Calculations on the strontium-niobium pair (SrZr–NbZr) in baddeleyite (ZrO2) (charge 0, spin 1/2, about C1 symmetry, nucleus: Zr with 7 O at 2.03 to 2.48 Å, 2.04 Å from the atom with the most spin) with HSE06 (remark: this charge is never the stable one; the isotropic part is numerically unsure by about 3 MHz; the isotropic part lacks core polarization) yield a ⁹¹Zr principal hyperfine coupling constant of smallest magnitude of 13.5 MHz, an A(⁹¹Zr) principal value (middle in magnitude) of 14.8 MHz and an A(⁹¹Zr) principal value (largest in magnitude) of 16.5 MHz.
With HSE06, we obtain for the hydrogen-gallium pair (H_i–Ga_Hf) in hafnium zirconium oxide HfZrO4 [Pc] (polar orthorhombic phase, Hf and Zr in alternate (001) planes, charge +1, spin 1/2, about C1 symmetry, nucleus: Zr with 7 O at 2.04 to 2.28 Å, 2.14 Å from the atom with the most spin) (remark: a lower, rearranged state exists; the isotropic part is numerically unsure by about 3 MHz; the isotropic part lacks core polarization) a ⁹¹Zr principal hyperfine coupling constant of smallest magnitude of 6.83 MHz, an A(⁹¹Zr) principal value (middle in magnitude) of 7.57 MHz and an A(⁹¹Zr) principal value (largest in magnitude) of 8.24 MHz.
With HSE06, we obtain for Ta on Hf's site next to Zr on Hf's site in monoclinic HfO2 [P21/c] (charge -1, spin 1, about C1 symmetry, nucleus: Zr with 7 O at 2.06 to 2.29 Å, part of the defect, 3.33 Å from the atom with the most spin) (remark: hardly checked against measurements for such a metal; the isotropic part is numerically unsure by about 3 MHz; the isotropic part lacks core polarization) a ⁹¹Zr principal hyperfine coupling constant of smallest magnitude of 1.86 MHz, an A(⁹¹Zr) principal value (middle in magnitude) of 3.59 MHz and an A(⁹¹Zr) principal value (largest in magnitude) of 5.39 MHz.
Calculations on the vacancy-aluminum pair (VO–AlSi) in ZrSiO4 [I4_1/amd] (charge +2, spin 1/2, about C1 symmetry, nucleus: Zr with 8 O at 2.13 to 2.32 Å, 4.73 Å from the atom with the most spin) with HSE06 (remark: the isotropic part is numerically unsure by about 3 MHz; the isotropic part lacks core polarization) yield a ⁹¹Zr principal hyperfine coupling constant of smallest magnitude of -0.17 MHz, an A(⁹¹Zr) principal value (middle in magnitude) of -0.20 MHz and an A(⁹¹Zr) principal value (largest in magnitude) of -1.29 MHz.